Calculations on a substitutional copper dopant in germanium (in the -1 charge state with spin 1, roughly C_3v point symmetry, at the measured lattice) with HSE06 hybrid DFT (remark: the ground state is unsure; probably depends on the cell's size; sensitive to the k-mesh) yield a total spin-up minus spin-down population of the Cu atoms of 0.29 electrons and a total spin-up minus spin-down population of the Ge atoms of 1.71 electrons. With r²SCAN on HSE06 geometries, we obtain for a pair made of indium replacing hafnium and copper in an interstitial position in monoclinic hafnia (q = +1, S = 1/2, approximately C1 symmetry) a total spin-up minus spin-down population of the Cu atoms of 0.58 electrons, a total spin-up minus spin-down population of the Hf atoms of 0.00 electrons, a total spin-up minus spin-down population of the In atoms of 0.00 electrons and a total spin-up minus spin-down population of the O atoms of 0.43 electrons. With PBEsol on HSE06 geometries, we obtain for Cu on La's site in hexagonal La2O3 (P-3m1) (charge +1, spin 1/2, about C1 symmetry) (remark: a lower, rearranged state exists) a total spin-up minus spin-down population of the Cu atoms of 0.01 electrons, a total spin-up minus spin-down population of the La atoms of -0.01 electrons and a total spin-up minus spin-down population of the O atoms of 1.00 electrons.